Calculated properties

Q: What does r²SCAN+rVV10 give for Sn5Se6 [C2/m]?
A: The mean phonon frequency (Sn) is 86 cm-1 and the mean phonon frequency (Se) is 103 cm-1.

Task: estimate the r²SCAN result for Ca4SiN4 [P2_1/c].
Answer: mean phonon frequency (Ca) 223 cm-1, mean phonon frequency (Si) 482 cm-1 and mean phonon frequency (N) 464 cm-1

Task: estimate the r²SCAN result for Y3Ni4B4C3 [I4/mmm].
Answer: mean phonon frequency (Y) 173 cm-1, mean phonon frequency (Ni) 219 cm-1, mean phonon frequency (B) 541 cm-1 and mean phonon frequency (C) 564 cm-1

Q: What does r²SCAN give for Ba2La2ZnW2O12 [R-3]?
A: The mean phonon frequency (Ba) is 102 cm-1, the mean phonon frequency (La) is 124 cm-1, the mean phonon frequency (Zn) is 171 cm-1, the mean phonon frequency (W) is 192 cm-1 and the mean phonon frequency (O) is 408 cm-1.

Task: estimate the r²SCAN result for CuPdTeO6 [C2/c].
Answer: mean phonon frequency (Cu) 170 cm-1, mean phonon frequency (Pd) 273 cm-1, mean phonon frequency (Te) 243 cm-1 and mean phonon frequency (O) 476 cm-1

Q: What does r²SCAN give for CaTi4O9 [P4/n]?
A: The mean phonon frequency (Ca) is 213 cm-1, the mean phonon frequency (Ti) is 346 cm-1 and the mean phonon frequency (O) is 440 cm-1.

Task: estimate the r²SCAN+U result for NiFe2(PO4)3 [R-3c].
Answer: mean phonon frequency 461 cm-1, Debye temperature of the mean phonon frequency 883 K, widest phonon gap 307 cm-1, zero point energy 85.6 meV/atom and isochoric specific heat at 298 K 0.668 J/(g K)

Q: What does r²SCAN give for EuPtSi [P2_13]?
A: The mean phonon frequency (Eu) is 81 cm-1, the mean phonon frequency (Pt) is 105 cm-1 and the mean phonon frequency (Si) is 316 cm-1.

Task: estimate the r²SCAN result for La6UO12 [R-3].
Answer: mean phonon frequency (La) 140 cm-1, mean phonon frequency (U) 167 cm-1 and mean phonon frequency (O) 350 cm-1

Q: What does r²SCAN+U give for BiCoO(PO4) [P2_1/c]?
A: The mean phonon frequency (Bi) is 107 cm-1, the mean phonon frequency (Co) is 201 cm-1, the mean phonon frequency (P) is 630 cm-1 and the mean phonon frequency (O) is 474 cm-1.

Task: estimate the r²SCAN result for perovskite KMgF3 [Pm-3m].
Answer: mean phonon frequency (K) 144 cm-1, mean phonon frequency (Mg) 356 cm-1 and mean phonon frequency (F) 276 cm-1

Q: What does r²SCAN give for hexagonal LiCdBO3?
A: The mean phonon frequency (Li) is 432 cm-1, the mean phonon frequency (Cd) is 125 cm-1, the mean phonon frequency (B) is 890 cm-1 and the mean phonon frequency (O) is 478 cm-1.

Q: What does r²SCAN give for PbCdOCl2 [P2_1/c]?
A: The mean phonon frequency (Pb) is 75 cm-1, the mean phonon frequency (Cd) is 113 cm-1, the mean phonon frequency (O) is 386 cm-1 and the mean phonon frequency (Cl) is 144 cm-1.

Task: estimate the r²SCAN+U result for CaCrF5 [C2/c].
Answer: mean phonon frequency (Ca) 232 cm-1, mean phonon frequency (Cr) 347 cm-1 and mean phonon frequency (F) 294 cm-1

Q: What does r²SCAN+rVV10 give for ordered Cs0.5K0.5YbP [P4mm]?
A: The mean phonon frequency is 118 cm-1, the Debye temperature of the mean phonon frequency is 226 K, the widest phonon gap is 70 cm-1, the zero point energy is 21.9 meV/atom and the isochoric specific heat at 298 K is 0.249 J/(g K).

Q: What does r²SCAN give for AlGeP [P3m1]?
A: The mean phonon frequency (Al) is 302 cm-1, the mean phonon frequency (Ge) is 195 cm-1 and the mean phonon frequency (P) is 301 cm-1.